Simulation summary

[r2SCAN + harmonic transition-state theory] NiSi2 (Fm-3m), F migration by the interstitial mechanism, under 1 bar of F2, as if the solution stayed dilute and no compound formed (remark: not checked against measurements; beyond the dilute limit, so only a formal value): log10 of the permeability in atoms/(m s) (100 °C) = 9.4
[RPBE + harmonic transition-state theory on rescaled r2SCAN geometries and vibrations] cubic Ta (Im-3m, No. 229), He_{i} diffusion, at 1 bar He, assuming a dilute solution and no compound formation (remark: not checked against measurements; rough, as the barrier is comparable to kT): log10 of the permeability in atoms/(m s) (100 °C) = -34.7, log10 of the permeability in atoms/(m s) (400 °C) = -12.0, log10 of the permeability in atoms/(m s) (800 °C) = -1.5
[PBEsol + harmonic transition-state theory on rescaled r2SCAN geometries and vibrations] trigonal CW2 (P-31m, No. 162), O_{i} diffusion, highest-D direction, (001) in-plane, exposed to H2O and H2 each at 1 bar, Henrian behavior and no compound precipitation assumed (remark: not checked against measurements): log10 of the permeability in atoms/(m s) (100 °C) = -20.2, log10 of the permeability in atoms/(m s) (400 °C) = -2.4, log10 of the permeability in atoms/(m s) (800 °C) = 6.0
[RPBE + harmonic transition-state theory on rescaled r2SCAN geometries and vibrations] hexagonal NTa (P-62m, No. 189), Br_{i} diffusion, Br on the N site with that atom kicked out in the ground state, along the fastest diffusion direction, [001], HBr and H2 at 1 bar each, assuming a dilute solution and no compound formation (remark: not checked against measurements; the small cell strains the interstitial, raising its energy; the small cell strains the saddle, raising its energy; one saddle of the network is mostly a move of host atoms, with an assumed prefactor; a lower path may have been missed): log10 of the permeability in atoms/(m s) (100 °C) = -157.1, log10 of the permeability in atoms/(m s) (400 °C) = -79.5, log10 of the permeability in atoms/(m s) (800 °C) = -43.5
[PBEsol + harmonic transition-state theory on rescaled r2SCAN geometries and vibrations] hexagonal Zr (P63/mmc, No. 194), B_{i} diffusion, highest-D direction, (001) in-plane, exposed to B2H6 and H2 each at 1 bar, Henrian behavior and no compound precipitation assumed (remark: the same calculation in r2SCAN missed its lab check on diffusivities; beyond the dilute limit, so only a formal value): log10 of the permeability in atoms/(m s) (100 °C) = 19.5, log10 of the permeability in atoms/(m s) (400 °C) = 23.4, log10 of the permeability in atoms/(m s) (800 °C) = 25.3